gas-phase dissociative ionization e⁻ + SbMe2(NEt2) → SbMe2 + NEt2⁺ (rearranged) + 2 e⁻ / PBE0-D3(BJ)//ωB97X-D3(BJ) (remark: not checked against measurements) / thermodynamic energy threshold E_thr at 0 K: 7.24 eV
the gas-phase dissociative electron attachment e⁻ + GeCl2(SMe2) → GeCl2⁻ + Me2S / CCSD(T)//ωB97X-D3(BJ) (remark: not checked against measurements) / thermodynamic energy threshold E_thr at 0 K: -0.65 eV
gas-phase dissociative electron attachment e⁻ + ZrCl4(NCMe) → ZrCl4⁻ + MeCN, NCMe: acetonitrile / CCSD(T)//ωB97X-D3(BJ) (remark: not checked against measurements) / thermodynamic energy threshold E_thr at 0 K: -0.85 eV
gas-phase dissociative ionization e⁻ + SiCl2(NMe2) → SiCl2 + NMe2⁺ (rearranged) + 2 e⁻ / CCSD(T)//ωB97X-D3(BJ) (remark: not checked against measurements) / thermodynamic energy threshold E_thr at 0 K: 8.02 eV
gas-phase dissociative ionization e⁻ + Pd(OH)(hfac) → Pd(hfac) + OH⁺ + 2 e⁻, hfac: hexafluoroacetylacetonato / ωB97M-V//ωB97X-D3(BJ) (remark: not checked against measurements) / thermodynamic energy threshold E_thr at 0 K: 15.21 eV
the gas-phase dissociative ionization e⁻ + Cr(CO)5(PF3) → Cr(CO)5 + PF3⁺ + 2 e⁻ / r2SCAN-D4//ωB97X-D3(BJ) (remark: not checked against measurements) / thermodynamic energy threshold E_thr at 0 K: 12.82 eV
gas-phase dissociative ionization e⁻ + MgCl(NMe2) → MgCl + NMe2⁺ (rearranged) + 2 e⁻ / ωB97M-V//ωB97X-D3(BJ) (remark: not checked against measurements) / thermodynamic energy threshold E_thr at 0 K: 8.63 eV
the gas-phase dissociative electron attachment e⁻ + Nb(O)HEt2 → Nb(O)Et2 + H⁻ / B2GP-PLYP-D3(BJ)//ωB97X-D3(BJ) (remark: not checked against measurements) / thermodynamic energy threshold E_thr at 0 K: 2.51 eV
gas-phase dissociative ionization e⁻ + BCl(NMe2)2 → B(NMe2)2 + Cl⁺ + 2 e⁻ / CCSD(T)//ωB97X-D3(BJ) (remark: not checked against measurements) / thermodynamic energy threshold E_thr at 0 K: 18.11 eV
gas-phase dissociative electron attachment e⁻ + Co(CO)(NO)(NCMe) → Co(CO)(NCMe)⁻ (rearranged) + NO, NCMe: acetonitrile / ωB97M-V//ωB97X-D3(BJ) (remark: not checked against measurements; spin-contaminated; a ground state's spin is unsure) / thermodynamic energy threshold E_thr at 0 K: 0.97 eV
electron-induced dipolar dissociation of gaseous Ni(CO)(PF3) into Ni(CO)⁺ and PF3⁻ / CCSD(T)//ωB97X-D3(BJ) (remark: not checked against measurements; some of this molecule's thresholds have a large triples correction) / thermodynamic energy threshold E_thr at 0 K: 9.87 eV
gas-phase dissociative electron attachment e⁻ + Si(OH)(OEt)2 → Si(OEt)2⁻ + OH / CCSD(T)//ωB97X-D3(BJ) (remark: not checked against measurements) / thermodynamic energy threshold E_thr at 0 K: 3.57 eV